| compound | space group | system | method | result |
|---|---|---|---|---|
| LaNi4Pd8 | I4/mmm | - | r²SCAN | formation energy -0.3 eV per atom |
| NiNb2O6 | P1 | - | r2SCAN+U | C11 258 GPa; C12 128 GPa; C13 120 GPa; C22 265 GPa; C23 115 GPa; C33 285 GPa |
| EuCuScS3 | Cmcm | - | r2SCAN shifted to the HSE06 gap | zero-frequency electronic refractive index 2.84; clamped-ion dielectric permittivity ε(∞) 8.09; refractive index at 589 nm 2.67; birefringence in the long-wavelength limit 0.262; birefringence Δn at 589 nm 0.361; direct optical absorption onset E_onset at 1 μm⁻¹ 1.43 eV |
| Ca3Pd3In | Cmcm | - | r²SCAN | optical absorption per unit volume of a small spherical particle in water between 400 and 700 nm 34 μm²/μm³; optical absorption per unit volume of a small spherical particle in water between 700 and 1350 nm 5.6 μm²/μm³ |
| TiTa6C3S6 | C2/m | - | r²SCAN | net magnetization 0.069 T; spin polarization at EF 27 % |
| Mg2Pt3CuSi4 | P-4m2 | - | r²SCAN | unscreened Drude plasma frequency ħω_p 5.70 eV; minimum unscreened ħω_p over polarizations 5.47 eV; lowest bulk plasmon energy 18.81 eV; localized surface plasmon resonance quality factor −ε1/ε2 at 633 nm 0.98; αs (opaque sample) 31 %; fraction of daylight transmitted by a 10-nm-thick film 39 % |
| Pt3Ge2 | Cmcm | - | r²SCAN | C44 74.9 GPa; C55 61.6 GPa; C66 44.3 GPa |
| MoMnB2 | Amm2 | - | r²SCAN | mean Bader charge on molybdenum atoms 0.76 e; mean Bader charge on manganese atoms 0.73 e; mean Bader charge on boron atoms -0.75 e |
| Ca2MgIr2Sn3 | Cm | 193Ir Mössbauer spectroscopy | r²SCAN | average Mössbauer isomer shift (IS) referenced to iridium metal 0.19 mm/s |
| HoFeO3 | Pnma | - | r2SCAN+U | effective electron mass in the a direction 2.2 m_e; electron m* (∥ c) 5.2 m_e; electron m* (∥ b) 7.0 m_e |
| Ni14CuGa | Amm2 | - | r²SCAN | n(Ni 3d) per atom summed over filled states 8.8; nickel 3d band centre (filled states only, Fermi level at zero) -2.23 eV; n(Cu 3d) per atom summed over filled states 9.7; copper 3d band centre (filled states only, Fermi level at zero) -3.26 eV; n(Ga 4s) per atom summed over filled states 1.3; gallium 4s band centre (filled states only, Fermi level at zero) -7.94 eV |
| Ta4Fe3Ru | P4/mmm | - | r²SCAN | Ta magnetic moment -0.21 Bohr magnetons; Ru magnetic moment 0.10 Bohr magnetons |